DFT results

Fe2Co3, (0001) surface slab, ~8 Å thick ({111} of the parent cubic lattice) by N12 => net magnetization 2.03 Bohr magnetons per atom
HfMoGe (Pnma), (100) surface, 7.0 Å film by PBEsol => electronic density of states near the Fermi level (within about 0.2 eV) 0.770 states/eV per atom